Computed values

[r²SCAN+D3(BJ)] Mo3VS5Se3 (space group Pm, monoclinic): density of states within about 0.4 eV of the Fermi level = 0.319 states/eV per atom
[PET-OMAD-S+D3(BJ) (machine-learned potential)] BeZn2S3 (space group Imm2): lowest optical phonon at the zone centre (negative if imaginary) = 89.88 cm⁻¹